First-principles data

When the reaction O-[C4H12NSi]* + MoCl5 → O-MoCl4* + [C4H12NSi]Cl at a full inhibitor layer of bis(dimethylamino)dimethylsilane (bound by SiMe2(NMe2)2 + H* → SiC4H12N* + C2H7N; 1.8 per nm²) on amorphous Al2O3 surface with an OH density of 7.2 nm⁻² (1.11 nm² cell, gas at 10 Pa) is calculated with transition-state theory on optB88-vdW//r2SCAN+rVV10 (remark: not checked against measurements; an unconfirmed saddle; one patch of a glass that a learned potential made; other bonds change too; the slab has a lower form; with estimated vibrations), the log10 of the surface reaction rate constant relative to the adsorbed state, k in s⁻¹, T = 400 °C is 2.1.
When the reaction [C5H13O2Si]* + Ru(chd)(CO)3 → [C5H13O2Si]Ru(chd)(CO)2* + CO (Ru(chd)(CO)3 = tricarbonyl(1,3-cyclohexadiene)ruthenium) at a full inhibitor layer of trimethoxy(propyl)silane (bound by Si(nPr)(OMe)3 + H* → SiC5H13O2* + CH4O; 2.8 per nm²), less one molecule per cell, on amorphous SiO2 surface with an OH density of 4.1 nm⁻² (1.45 nm² cell, gas at 10 Pa) is calculated with transition-state theory on HSE06-D3(BJ)//r2SCAN+rVV10 (remark: not checked against measurements; an unconfirmed saddle; one patch of a glass that a learned potential made; the slab has a lower form; with estimated vibrations), the log10 of the surface reaction rate constant relative to the adsorbed state, k in s⁻¹, T = 250 °C is -5.8.
We ran transition-state theory on rev-vdW-DF2//r2SCAN+rVV10 on the reaction PhSH → SH* + C6H5* (PhSH = benzenethiol) on pristine TiN(100) (1.16 nm² cell, gas at 10 Pa) (remark: this method missed its lab check on sticking probabilities; with estimated vibrations) and found that its log10 of the surface reaction rate constant relative to the adsorbed state, k in s⁻¹, T = 250 °C is 5.0.
When the reaction [C2H3O2]* + MoO2Cl2 → Cl* + [C2H3O2]MoO2Cl at a full inhibitor layer of acetic acid (bound by AcOH + NH2* → C2H3O2* + NH3; 4.3 per nm²), less one molecule per cell, on amorphous Si3N4 film surface with NH2 and NH site densities of 4.3 and 4.3 nm⁻², respectively (1.16 nm² cell, gas at 10 Pa) is calculated with transition-state theory on HSE06-D3(BJ)//r2SCAN+rVV10 (remark: not checked against measurements; from a constrained structure, not a true saddle; its edge-sharing tetrahedra may be unusually reactive; one patch of a glass that a learned potential made; the slab has a lower form; with estimated vibrations), the log10 of the surface reaction rate constant relative to the adsorbed state, k in s⁻¹, T = 400 °C is -1.3.
When the reaction O-H* + Ru(tmm)(CO)3 → O-Ru(CO)3(tmm·H)* (Ru(tmm)(CO)3 = tricarbonyl(trimethylenemethane)ruthenium) at a full inhibitor layer of acetic acid (bound by AcOH + OH* → C2H3O2* + H2O; 3.4 per nm²) on W native oxide, modeled as a-WO3 with 4.1 OH/nm² (1.46 nm² cell, gas at 10 Pa) is calculated with transition-state theory on HSE06-D3(BJ)//r2SCAN+rVV10 (remark: not checked against measurements; an unconfirmed saddle; one patch of a glass that a learned potential made; with estimated vibrations), the log10 of the surface reaction rate constant relative to the adsorbed state, k in s⁻¹, T = 250 °C is -1.5.
When the reaction [C5H7O2]* + MoCp2H2 → H* + [C5H7O2]MoH(C5H5)2* (MoCp2H2 = bis(cyclopentadienyl)dihydridomolybdenum) at a full inhibitor layer of acetylacetone (enol) (bound by Hacac → C5H7O2* + ½ H2; 2.7 per nm²) on pristine W(110) (1.48 nm² cell, gas at 10 Pa) is calculated with transition-state theory on rev-vdW-DF2//r2SCAN+rVV10 (remark: not checked against measurements; from a constrained structure, not a true saddle; with estimated vibrations), the log10 of the surface reaction rate constant relative to the adsorbed state, k in s⁻¹, T = 250 °C is -41.0.
When the reaction MoO2Cl2 → MoO2Cl* + Cl* at a full inhibitor layer of ethanol (bound by EtOH → C2H5O* + ½ H2; 5.7 per nm²) on pristine Ru(0001) (1.57 nm² cell, gas at 10 Pa) is calculated with transition-state theory on rev-vdW-DF2//r2SCAN+rVV10 (remark: not checked against measurements; from a constrained structure, not a true saddle; the adsorbed precursor is ionized, so this holds only at about one per cell; the inhibitors move aside, over an unknown barrier; the top may be a constrained point on the way into the layer; with estimated vibrations), the log10 of the surface reaction rate constant relative to the adsorbed state, k in s⁻¹, T = 400 °C is 5.7.
When the reaction O-[C3H9Si]* + MoCl5 → O-MoCl4* + [C3H9Si]Cl at a full inhibitor layer of (dimethylamino)trimethylsilane (bound by SiMe3(NMe2) + H* → SiC3H9* + C2H7N; 2.5 per nm²), less one molecule per cell, on amorphous Si2N2O (1.7 NH2/nm², 3.4 OH/nm², 3.4 NH/nm²) (1.18 nm² cell, gas at 10 Pa) is calculated with transition-state theory on HSE06-D3(BJ)//r2SCAN+rVV10 (remark: not checked against measurements; its edge-sharing tetrahedra may be unusually reactive; its electronic state is in doubt; one patch of a glass that a learned potential made; the slab has a lower form; with estimated vibrations), the log10 of the surface reaction rate constant relative to the adsorbed state, k in s⁻¹, T = 400 °C is -6.5.
We ran transition-state theory on HSE06-D3(BJ)//r2SCAN+rVV10 on the reaction O-[C4H12NSi]* + Hf(OtBu)4 → O-Hf(OtBu)3* + [C4H12NSi]OtBu (Hf(OtBu)4 = tetrakis(tert-butoxo)hafnium) at a full inhibitor layer of bis(dimethylamino)dimethylsilane (bound by SiMe2(NMe2)2 + H* → SiC4H12N* + C2H7N; 1.7 per nm²), less one molecule per cell, on amorphous HfO2 surface with an OH density of 6.7 nm⁻² (1.19 nm² cell, gas at 10 Pa) (remark: not checked against measurements; crowded by its periodic images; from a constrained structure, not a true saddle; one patch of a glass that a learned potential made; with estimated vibrations) and found that its log10 of the surface reaction rate constant relative to the adsorbed state, k in s⁻¹, T = 250 °C is -5.0.
We ran transition-state theory on rev-vdW-DF2//r2SCAN+rVV10 on the reaction TaCl5 → TaCl4* + Cl* at a full inhibitor layer of aniline (bound by aniline → C6H6N* + ½ H2; 2.6 per nm²) on bare Mo(110) (1.54 nm² cell, gas at 10 Pa) (remark: not checked against measurements; an unconfirmed saddle; the inhibitors move aside, over an unknown barrier; with estimated vibrations) and found that its log10 of the surface reaction rate constant relative to the adsorbed state, k in s⁻¹, T = 400 °C is -0.1.
When the reaction O-H* + MoO2Cl2 → O-MoO2Cl* + HCl at a full inhibitor layer of (dimethylamino)trimethylsilane (bound by SiMe3(NMe2) + H* → SiC3H9* + C2H7N; 3.0 per nm²) on hydroxylated monoclinic ZrO2(-111), with 4.5 bridging OH per nm² (1.33 nm² cell, gas at 10 Pa) is calculated with transition-state theory on rev-vdW-DF2//r2SCAN+rVV10 (remark: not checked against measurements; from a constrained structure, not a true saddle; the top may be a constrained point on the way into the layer; with estimated vibrations), the log10 of the surface reaction rate constant relative to the adsorbed state, k in s⁻¹, T = 400 °C is 1.6.
We ran transition-state theory on optB88-vdW//r2SCAN+rVV10 on the reaction BCl3 → BCl2* + Cl* (opening one of the surface's Si-Si bonds) on 2×1-reconstructed Si(100) with both atoms of each dimer terminated by one H apiece (1.18 nm² cell, gas at 10 Pa) (remark: r2SCAN+rVV10 missed its lab check on sticking probabilities; with estimated vibrations) and found that its log10 of the surface reaction rate constant relative to the adsorbed state, k in s⁻¹, T = 250 °C is -5.4.